crystal & space group & case & theory & remark & result \\
\hline
NbMoSe3Te & Pmn21 & sheet, 3 layers & r2SCAN+D3(BJ) & - & energy of cleavage 0.5 J/m^2 \\
La$_{3}$Co$_{7}$Ga$_{2}$ & C2/m & gallium-site mercury, 1 in 6 & r²SCAN & doubtful & substitution energy 0.6 eV \\